Computed values

Q: What does HSE06 give for CsRbTc2Cl6 (space group Fm-3m)?
A: The ΔH_f is -1.25 eV per atom.

Task: estimate the r²SCAN+rVV10 result for CsTaBr2Cl4 (space group C2/c).
Answer: magnetic moment per atom 0.00 μB per atom

Q: What does HSE06 give for Tl2PtI5Cl (space group Pc)?
A: The calculated minimum direct band gap is 1.50 eV.

Task: estimate the HSE06 result for Lu3BO6 (space group Cmc21).
Answer: calculated E_gap 6.35 eV

Task: estimate the r²SCAN+U fit to orders result for CrO (chromium(II) oxide) (space group C2/m) (transition: Néel).
Answer: Curie-Weiss temperature from energy mapping -1166 K, magnon bandwidth from energy mapping 105 meV and spin-wave speed c from a spin model fitted to the energies of magnetic orderings 38.7 km/s

Q: What does PBE give for TbMgCu (space group P-62m)?
A: The ΔH_f is -0.21 eV per atom.

Task: estimate the r2SCAN result for Sc2PtSi2 (space group C2/m).
Answer: maximum on-site magnetic moment 0.20 μ_B, magnetization 0.07 T, Fermi-level spin polarization magnitude 37 % and magnetic energy difference ΔE = E_other − E_FM (lowest-energy other order) 5 meV per magnetic atom

Task: estimate the r²SCAN linear response, mean field result for Cr3VS4 (space group P-1).
Answer: molecular-field Néel point from a linear-response calculation 722 K

Q: What does r2SCAN give for Be3Ti2N4 (space group P63/mmc)?
A: The ΔH_f is -1.48 eV per atom.

Task: estimate the r²SCAN+rVV10 result for Cs3NaPb8O18 (space group C2/m).
Answer: modulus of elasticity in shear 27 GPa and E 71 GPa

Q: What does r2SCAN give for TlPrTe2 (space group R-3m)?
A: The volumetric mass density is 6.68 g cm⁻³ and the decomposition energy ΔE_d (compound minus competing phases) is -45 meV per atom.
In experiments on TlPrTe2 (R-3m), the density is 6.76 g/cm³ (α-NaFeO2 type, X-ray density).

Task: estimate the r2SCAN result for K2Al2As2O7 (space group P-3m1).
Answer: volumetric mass density 3.13 g cm⁻³ and cohesive energy of the solid 4.89 eV per atom

Q: What does r2SCAN give for GdZnAsO (space group P4/nmm)?
A: The B_0 is 81 GPa.

Q: What does r²SCAN+U give for Sr2MoO4 (space group Immm)?
A: The volumetric mass density is 5.56 g cm⁻³, the decomposition energy ΔE_d (compound minus competing phases) is 9 meV per atom and the D(E_F) is 0.10 per eV per atom.

Task: estimate the HSE06 result for CaTe (space group Pm-3m).
Answer: calculated minimum direct band gap 0.37 eV

Task: estimate the r²SCAN+U result for Cr2VO6 (space group P42/mnm).
Answer: magnetic moment per atom 0.56 μB per atom